ordered PtIn0.2Al0.8 in No. 123
functional: DFT-LDA
DOS within ~0.2 eV of EF: 0.300 states/eV per atom

Cr3Fe in Pm-3n
functional: r²SCAN
remark: doubtful
DOS within ~0.2 eV of EF: 1.504 states/eV per atom
Voigt–Reuss–Hill shear modulus: 135.6 GPa
Hill-averaged Young's modulus: 351.4 GPa
C11: 520.6 GPa
C12: 169.3 GPa
C44: 114.0 GPa

Mn3Fe2Co2 in Fmmm
functional: r²SCAN
DOS within ~0.2 eV of EF: 0.625 states/eV per atom
spin polarisation in the vicinity of the Fermi level: -52.40 %
largest single-site spin moment (m_max): 3.673 μB

FeCo2Ni intermetallic in No. 119
functional: TM
DOS within ~0.2 eV of EF: 0.759 states/eV per atom
average Fermi velocity: 3.590 10⁵ m/s
spin polarisation in the vicinity of the Fermi level: -59.56 %
largest single-site spin moment (m_max): 2.625 μB

Lu5BiS4 in Immm
functional: optB88-vdW
DOS within ~0.2 eV of EF: 0.410 states/eV per atom

Y4SeS2 in No. 166
functional: rVV10
DOS within ~0.2 eV of EF: 0.541 states/eV per atom
Voigt–Reuss–Hill shear modulus: 38.13 GPa
Hill-averaged Young's modulus: 97.47 GPa
C11: 128.2 GPa
C12: 30.92 GPa
C13: 56.00 GPa

AgCu2Br4 in P-42m, at 1 GPa
functional: r2SCAN+rVV10
DOS within ~0.2 eV of EF: 0.940 states/eV per atom

CoNiCu in P3m1
functional: DFT-LDA
DOS within ~0.2 eV of EF: 1.026 states/eV per atom
average Fermi velocity: 3.046 10⁵ m/s
spin polarisation in the vicinity of the Fermi level: -63.89 %
largest single-site spin moment (m_max): 1.476 μB
MAE (positive for easy axis): 0.040 meV atom⁻¹
MAE per unit volume (positive for easy-axis anisotropy): 0.615 MJ/m³

Au3SbO6 in Cmmm
functional: r2SCAN+D4
DOS within ~0.2 eV of EF: 0.340 states/eV per atom

VTiS3Se in No. 6
functional: BEEF-vdW
DOS within ~0.2 eV of EF: 0.472 states/eV per atom
spin polarisation in the vicinity of the Fermi level: 73.22 %
largest single-site spin moment (m_max): 1.037 μB

V2ZrSe4Te2 in No. 156
functional: r2SCAN+rVV10
DOS within ~0.2 eV of EF: 0.574 states/eV per atom
spin polarisation in the vicinity of the Fermi level: 68.65 %
largest single-site spin moment (m_max): 1.514 μB

SrAuSn2 intermetallic in No. 63, +2% strain applied along the [100] axis
functional: vdW-DF3-opt1
DOS within ~0.2 eV of EF: 0.356 states/eV per atom

TiPt3Al5 intermetallic in No. 44, uniaxial strain ∥ [100]: +3%, transverse dimensions constant
functional: LAK
DOS within ~0.2 eV of EF: 0.533 states/eV per atom

PtPdLa2Ge2N2 in No. 115, +0.8% strain applied along the [110] axis
functional: GGA-PBEsol
DOS within ~0.2 eV of EF: 0.389 states/eV per atom
strain-induced change in total energy: 0.475 meV atom⁻¹
tension-positive uniaxial stress: 1.037 GPa

LaPd5 intermetallic in No. 216
functional: GGA-PBEsol
DOS within ~0.2 eV of EF: 0.879 states/eV per atom
Voigt–Reuss–Hill shear modulus: 42.98 GPa
Hill-averaged Young's modulus: 117.4 GPa
C11: 192.0 GPa
C12: 122.0 GPa
C44: 49.33 GPa

TiNi6Al intermetallic in No. 25, lattice fixed to that of TiCu6Al
functional: DFT-LDA
DOS within ~0.2 eV of EF: 1.009 states/eV per atom

MgZrZn in P4/nmm
functional: GGA-PBEsol
DOS within ~0.2 eV of EF: 0.559 states/eV per atom

ordered Ti0.25Zr0.75Ni in No. 47
functional: WC
DOS within ~0.2 eV of EF: 1.101 states/eV per atom

Co5Ge3 (cobalt germanide) in No. 65
functional: r²SCAN
DOS within ~0.2 eV of EF: 0.521 states/eV per atom
spin polarisation in the vicinity of the Fermi level: 2.54 %
largest single-site spin moment (m_max): 1.078 μB

TaPd intermetallic in No. 129, +1% strain applied along the [100] axis
functional: r²SCAN
DOS within ~0.2 eV of EF: 0.508 states/eV per atom
average Fermi velocity: 4.744 10⁵ m/s
strain-induced change in total energy: 0.513 meV atom⁻¹
tension-positive uniaxial stress: 1.062 GPa

Ti2Mo2C3 (titanium molybdenum carbide) in No. 166
functional: MS1
DOS within ~0.2 eV of EF: 0.522 states/eV per atom

Zr2IrCo3 in R-3m
functional: LAK
DOS within ~0.2 eV of EF: 1.131 states/eV per atom

Co2CuIn intermetallic in No. 123
functional: r²SCAN
DOS within ~0.2 eV of EF: 0.637 states/eV per atom
spin polarisation in the vicinity of the Fermi level: -51.12 %
largest single-site spin moment (m_max): 1.797 μB

NbMo6 in R-3m, -1.2% biaxial strain in the (0001) plane
functional: r²SCAN
DOS within ~0.2 eV of EF: 0.478 states/eV per atom
strain-induced change in total energy: 5.847 meV atom⁻¹
average in-plane stress (tensile positive): -4.709 GPa

Sr2FeNbO6 (strontium iron niobium oxide) in No. 12, uniaxial strain ∥ [010]: +2.4%, transverse dimensions constant
functional: MS-PBEl
remark: not the ground state
DOS within ~0.2 eV of EF: 0.478 states/eV per atom
spin polarisation in the vicinity of the Fermi level: -28.45 %
largest single-site spin moment (m_max): 1.936 μB

PtMoTe4 in C2/m
functional: rev-vdW-DF2
DOS within ~0.2 eV of EF: 0.499 states/eV per atom

RuAgCu2 intermetallic in No. 10, +2.4% biaxial strain parallel to (001)
functional: r²SCAN
DOS within ~0.2 eV of EF: 0.459 states/eV per atom
average Fermi velocity: 4.931 10⁵ m/s
strain-induced change in total energy: 16.34 meV atom⁻¹
average in-plane stress (tensile positive): 7.632 GPa

CaLaFe4Si4 (calcium lanthanum iron silicide) in No. 123, lattice fixed to that of CaLaFe4Ge4
functional: PBEsol+SOC
DOS within ~0.2 eV of EF: 0.916 states/eV per atom

Ge2SiC in R-3m, at 2 GPa
functional: HSE
DOS within ~0.2 eV of EF: 0.111 states/eV per atom

Co7Pt intermetallic in No. 225, +1% biaxial strain parallel to (001)
functional: r²SCAN
DOS within ~0.2 eV of EF: 0.815 states/eV per atom
spin polarisation in the vicinity of the Fermi level: -67.04 %
largest single-site spin moment (m_max): 1.993 μB
average in-plane stress (tensile positive): 2.026 GPa

SrCaCo4O4 in I422
functional: r2SCAN+rVV10
DOS within ~0.2 eV of EF: 0.509 states/eV per atom
spin polarisation in the vicinity of the Fermi level: -93.01 %
largest single-site spin moment (m_max): 1.851 μB

TiMo2SiC4 in No. 156
functional: SCAN
DOS within ~0.2 eV of EF: 0.511 states/eV per atom